* AgMoO₆Te (space group P-31c, no. 163): r2SCAN and HSE06 ε∞ 5.09, ε_ionic 8.21, optical index n 2.26, birefringence δ 0.492, normal-incidence reflectivity from ε∞ 0.149, electronic contribution to the polarizability 16.7 Å³ per formula unit
* strontium copper fluoride (SrCuF₆) (space group P-1, no. 2): r2SCAN and HSE06 ε∞ 3.50, ε_ionic 6.45, optical index n 1.87, birefringence δ 0.247, normal-incidence reflectivity from ε∞ 0.092, electronic contribution to the polarizability 10.5 Å³ per formula unit
* AsBaInO (space group Pmc2₁, no. 26): r2SCAN and r2SCAN+rVV10 ε∞ 6.28, ε_ionic 4.81, optical index n 2.51, birefringence δ 0.498, normal-incidence reflectivity from ε∞ 0.184, electronic contribution to the polarizability 16.9 Å³ per formula unit
* F₁₁OV₄ (space group P1, no. 1): HSE06 hybrid DFT ε∞ 2.76, optical index n 1.66, birefringence δ 0.159, normal-incidence reflectivity from ε∞ 0.062, electronic contribution to the polarizability 17.5 Å³ per formula unit
* barium niobium tungsten oxide (Ba₄Nb₂WO₁₂) (space group R3m, no. 160): r2SCAN meta-GGA ε∞ 4.60, ε_ionic 134, optical index n 2.15, birefringence δ 0.128, normal-incidence reflectivity from ε∞ 0.133, electronic contribution to the polarizability 35.4 Å³ per formula unit
* C₅H₁₂CdCl₃N (space group Cc, no. 9): HSE06 hybrid DFT ε∞ 2.73, optical index n 1.65, birefringence δ 0.045, normal-incidence reflectivity from ε∞ 0.061, electronic contribution to the polarizability 20.1 Å³ per formula unit
* bismuth scandium chromium oxide (Bi₂ScCrO₆) (space group P2₁/c, no. 14): r2SCAN+U and HSE06 ε∞ 6.07, ε_ionic 77.2, optical index n 2.46, birefringence δ 0.044, normal-incidence reflectivity from ε∞ 0.179, electronic contribution to the polarizability 18.5 Å³ per formula unit
* double perovskite Ca₂FeO₆Sb: HSE06 hybrid DFT ε∞ 4.21, optical index n 2.05, birefringence δ 0.017, normal-incidence reflectivity from ε∞ 0.119, electronic contribution to the polarizability 14.4 Å³ per formula unit
* calcium magnesium tungsten oxide (CaMg₂WO₆) (space group R3, no. 146): r2SCAN meta-GGA ε∞ 3.83, ε_ionic 10.6, optical index n 1.96, birefringence δ 0.036, normal-incidence reflectivity from ε∞ 0.105, electronic contribution to the polarizability 13.3 Å³ per formula unit
* C₄H₈BNaO₄ (space group C2/c, no. 15): HSE06 hybrid DFT ε∞ 2.26, optical index n 1.50, birefringence δ 0.089, normal-incidence reflectivity from ε∞ 0.040, electronic contribution to the polarizability 10.9 Å³ per formula unit
* Ba₆Cl₂O₁₂PtRu₂ (space group P-3m1, no. 164): r2SCAN and HSE06 ε∞ 3.71, ε_ionic 10.3, optical index n 1.93, birefringence δ 0.029, normal-incidence reflectivity from ε∞ 0.100, electronic contribution to the polarizability 50.4 Å³ per formula unit
* zinc-blende beryllium sulphide: HSE06 hybrid DFT ε∞ 4.90, optical index n 2.21, birefringence δ 0.000, normal-incidence reflectivity from ε∞ 0.143, electronic contribution to the polarizability 3.90 Å³ per formula unit